Computed values

| compound | symmetry | system | theory | remark | result |
|---|---|---|---|---|---|
| LaRhC2 | P41 | - | HSE06 | - | net moment 0.00 μB/atom |
| TaO(AsO4) | Cmc21 | - | r²SCAN | - | energy of formation -2.22 eV/atom |
| Ba<sub>8</sub>Ca<sub>8</sub>EuMo<sub>8</sub>O<sub>48</sub>Sr<sub>7</sub> | P1, #1 | - | HSEsol | the magnetic order is undecided | largest atomic moment 6.75 μB; magnetisation 0.07 T |
| Hf<sub>2</sub>O<sub>6</sub>Ti | P2<sub>1</sub>/c, #14 | - | r²SCAN | - | volume 11.1 Å³/atom |
| Cu<sub>2</sub>PdZn<sub>5</sub> | I4/mmm, #139 | - | r²SCAN | - | mean energy of a set of vacancies 0.45 eV |
| Ni<sub>4</sub>Pt<sub>2</sub>W<sub>3</sub> | P2<sub>1</sub>/m, #11 | - | r²SCAN | - | bulk modulus 287 GPa |
| Al<sub>7</sub>Co<sub>17</sub>Ti<sub>8</sub> | Fm-3m, #225 | - | r²SCAN | - | density 6.66 g/cm³; energy above competing phases 17 meV/atom; cohesive energy 5.01 eV/atom; states at Fermi level 0.26 per eV per atom |
| B<sub>8</sub>BrN<sub>3</sub>Sc<sub>8</sub> | P3m1, #156 | - | r²SCAN | - | bulk modulus 171 GPa |
| B<sub>2</sub>N<sub>4</sub>Sr<sub>3</sub> | Pm-3m, #221 | - | r²SCAN | - | energy of formation -1.29 eV/atom |
| Li4Mg5Ta2O12 | F222 | - | r²SCAN | - | energy of formation -2.81 eV/atom |
| Na4Ag2VCl8 | I4/mmm | - | r2SCAN+rVV10 | - | volume 22.2 Å³/atom |
| SrCaMgTeO6 | Pc | (010) surface | r²SCAN | - | ionization energy 6.29 eV |